Calculated properties

[GGA-PBEsol] rhombohedral Al3GaCuMgO8 (space group R3m): theoretical density = 4.477 g/cm³, mean NN distance = 1.928 Å, lattice parameter a = 5.740 Å, c-axis lattice parameter = 14.29 Å, average distance from the Cu site to its 4 nearest neighbors = 1.959 Å
[r²SCAN] rhombohedral TiMg (space group R-3m): theoretical density = 3.148 g/cm³, mean NN distance = 2.916 Å, lattice parameter a = 2.916 Å, c-axis lattice parameter = 15.51 Å, average distance from the Ti site to its 12 nearest neighbors = 3.000 Å